| Crystal | Symmetry | System | Functional | Remark | Electron effective mass m* [m_e] |
|---|---|---|---|---|---|
| Al8As7P | Pmm2 | - | PBE | doubtful | 0.39 |
| MgSnO2 | P4mm | - | PBEsol | - | 0.49 |
| monoclinic TaBiBa2O6 | - | - | PBE | - | 0.49 |
| SnHfPb2O6 | P4/mmm | - | PBEsol | - | 0.28 |
| Al4P3As | Cm | [010] axis strained uniaxially by -3.6% | PBE | - | 0.33 |
| TiSiC2 | P3m1 | - | LDA | - | 0.74 |
| SnSi2O6 | C222 | (100) biaxial strain, ε∥ = +3%, ε⊥ = 0 | PW91 | - | 0.65 |
| SnGeSi2O8 | Cmm2 | ε_biax = +1.6% in the (100) plane | r2SCAN | - | 0.31 |